Computed values

Q: What does optB88-vdW give for Pb at the Ga position (Pb_Ga) (site 4 of 8) in monoclinic ordered GaAs0.875Sb0.125 (Cm, No. 8) (1 in 24)?
A: The calculated HOMO-LUMO gap is 0.000 eV.

Q: What does DFT (PBE) give for Pb at the Ga position (Pb_Ga) in GaAs (1 in 16)?
A: The calculated HOMO-LUMO gap is 0.000 eV.

Task: estimate the r2SCANh result for Fe at the Mg position (Fe_Mg) in zinc-blende MgSe (1 in 27).
Answer: calculated HOMO-LUMO gap 2.392 eV, net magnetic moment of the simulation cell (spin only) 4 μ_B and highest spin magnetic moment among all atomic sites 3.513 μ_B

Task: estimate the RPBE+D3 result for Pb at the In position (Pb_In) (next to 3 As and 1 P) in trigonal GaInPAs (P3m1, No. 156) (1 in 8).
Answer: calculated HOMO-LUMO gap 0.000 eV

Task: estimate the DFT (PBE) result for Ga substituting for Cd in CdHg2ZnTe4 (Pmm2) (1 in 4).
Answer: calculated HOMO-LUMO gap 0.000 eV

Q: What does LAK give for a neutral Se-on-S antisite (site 1 of 2) in GeSSe (P3m1) (24-atom cell)?
A: The calculated HOMO-LUMO gap is 0.139 eV.

Task: estimate the PBE0@PBE result for a neutral missing Se atom (v_Se) (site 3 of 4) in rhombohedral Al2Se3 (R3, No. 146) (40-atom cell).
Answer: calculated HOMO-LUMO gap 2.316 eV

Task: estimate the PBE+D3(BJ) result for a neutral missing Te atom (v_Te) (site 2 of 2) in trigonal ordered GaTe0.5Se0.5 (P3m1, No. 156) (32-atom cell).
Answer: calculated HOMO-LUMO gap 0.017 eV